At the r²SCAN+U level, the CsCoCl3·2H2O (001) surface (Pcca) (2 H termination above 2 Cl, from the bulk band edges) shows an electron affinity (EA) of 2.69 eV.
According to DFT-r2SCAN, the BaSrNF (11-20) surface (R3m) (BaSrNF termination above BaSrNF, from the bulk band edges) has an electron affinity (EA) of -0.07 eV.
At the DFT-HSE06 level, the Cu2InAlSeS3 (10-1) surface (P1) (Cu termination above Se, from the bulk band edges) shows an electron affinity (EA) of 4.16 eV.
At the r²SCAN+rVV10 level, the (111) surface of ZrP2S7 (Fddd) (ending in 2 S over S, P and 2 S, from the bulk band edges) shows an electron affinity (EA) of 4.54 eV.
At the DFT-HSE06 level, the (110) surface of Ca2PtO4 (Pbam) (ending in Ca over O, from the bulk band edges) shows an electron affinity (EA) of 1.14 eV.
At the DFT-r2SCAN level, the ZnBe3Te4 (210) surface (P-43m) (a half-occupied layer of Be termination above Te, from the bulk band edges) shows an electron affinity (EA) of 3.24 eV.
According to r²SCAN+U, the SrV4O9 (111) surface (P4/n) (O (out of VO2) termination above O (out of VO2), VO (out of VO2), O, VO (out of VO2) and O, from the bulk band edges) has an electron affinity (EA) of 3.96 eV.
According to DFT-HSE06, the Zn3BeO4 (010) surface (Pmn21) (O termination above Zn, from the bulk band edges) has an electron affinity (EA) of 3.98 eV.
At the DFT-HSE06 level, the CaCu2O3 (100) surface (Pmmn) (CaCu2O3 termination above CaCu2O3, from the bulk band edges) shows an electron affinity (EA) of 1.71 eV.
At the DFT-HSE06 level, a (001)-oriented surface of rubidium tetraiodozincate (Rb2ZnI4) (P21/m) (Rb termination above I, from the bulk band edges) shows an electron affinity (EA) of 1.58 eV.
According to DFT-r2SCAN, the hexagonal gallium(III) sulfide (10-10) surface (Ga termination above Ga3S6, from the bulk band edges) has an electron affinity (EA) of 3.76 eV.
At the DFT-HSE06 level, the Sc2AlF9 (10-10) surface (P-3m1) (a half-occupied layer of F termination above F, from the bulk band edges) shows an electron affinity (EA) of 2.90 eV.
At the DFT-HSE06 level, the (11-20) surface of GaAlP2 (R3m) (ending in GaAlP2 over GaAlP2, from the bulk band edges) shows an electron affinity (EA) of 3.71 eV.
At the DFT-HSE06 level, the BiSiTe3 (01-15) surface (R-3) (Te termination above Te, Bi, Si and Te, from the bulk band edges) shows an electron affinity (EA) of 3.97 eV.
According to r²SCAN+U, the Ni2InSbO6 (11-20) surface (R3) (O termination above O, O and Ni2InSb, from the bulk band edges) has an electron affinity (EA) of 5.40 eV.
According to DFT-HSE06, the Ba(OH)2·H2O (010) surface (Pmc21) (OH termination above 2 H, from the bulk band edges) has an electron affinity (EA) of 0.44 eV.
At the DFT-r2SCAN level, the LaBiO4 (021) surface (C2/c) (a half-occupied layer of O termination above O, a half-occupied layer of O and O, from the bulk band edges) shows an electron affinity (EA) of 4.96 eV.
According to DFT-r2SCAN, the (001) surface of RbUO3Cl (P21/m) (ending in Cl over RbO, from the bulk band edges) has an electron affinity (EA) of 5.00 eV.
At the DFT-HSE06 level, the Ag2CuP4O12 (001) surface (C2/c) (Ag (out of AgPO2) termination above O, O, P, O, PO2 (out of AgPO2), CuO2 and AgPO2, from the bulk band edges) shows an electron affinity (EA) of 3.47 eV.
At the DFT-r2SCAN level, the RbNaO (100) surface (P4/nmm) (a half-occupied layer of RbNaO termination above RbNaO, from the bulk band edges) shows an electron affinity (EA) of -0.60 eV.
According to DFT-HSE06, the ordered Sn0.5Ge0.5Te (001) surface (Pnma) (Ge termination above Te, from the bulk band edges) has an electron affinity (EA) of 4.07 eV.
At the DFT-HSE06 level, a (0001)-oriented surface of barium orthoborate (Ba3(BO3)2) (R-3c) (BO3 termination above 3 Ba, from the bulk band edges) shows an electron affinity (EA) of -0.86 eV.
According to DFT-r2SCAN, the (102) surface of Lu2MoO6 (I-42m) (ending in O (out of LuO2) over LuO (out of LuO2) and MoO2, from the bulk band edges) has an electron affinity (EA) of 3.35 eV.
According to DFT-HSE06, the BiSbTe3 (001) surface (P2/m) (2 Te termination above BiSb, from the bulk band edges) has an electron affinity (EA) of 4.37 eV.
At the DFT-HSE06 level, the Zr2Ru3Sb2 (10-11) surface (R3m) (Zr termination above Ru, Sb, Ru, Zr and Ru, from the bulk band edges) shows an electron affinity (EA) of 1.91 eV.
At the DFT-r2SCAN level, the Ti3Sn2O10 (010) surface (Cmm2) (5 O termination above Ti6Sn4O10, from the bulk band edges) shows an electron affinity (EA) of 5.21 eV.
According to DFT-HSE06, the (111) surface of AlCr5Se8 (F-43m) (ending in Cr over Al, from the bulk band edges) has an electron affinity (EA) of 3.39 eV.
At the DFT-r2SCAN level, the ordered AlAs0.5P0.5 (112) surface (P-4m2) (Al2AsP termination above Al2AsP, from the bulk band edges) shows an electron affinity (EA) of 4.15 eV.
At the DFT-r2SCAN level, the (100) surface of KMnO4 (Pnma) (ending in O over Mn, 2 O and KO, from the bulk band edges) shows an electron affinity (EA) of 6.40 eV.
At the DFT-r2SCAN level, the tetragonal tungsten trioxide (111) surface (P4/nmm) (a half-occupied layer of O termination above W, from the bulk band edges) shows an electron affinity (EA) of 7.35 eV. Experimentally, WO3 (P21/c) has an electron affinity of 6.4 eV.
At the DFT-HSE06 level, the (010) surface of brannerite-type CuV2O6 (C2/m) (ending in half a plane of CuV2O6 over CuV2O6, from the bulk band edges) shows an electron affinity (EA) of 5.17 eV.
At the DFT-r2SCAN level, a (010)-oriented surface of lithium perrhenate (LiReO4) (P-1) (O termination above LiReO (out of Li2ReO2), a half-occupied layer of O and LiO4, from the bulk band edges) shows an electron affinity (EA) of 3.72 eV.